DFT results

[r²SCAN] N3Nb3PTa [#6]: cell volume per atom = 12.1 Å^3/atom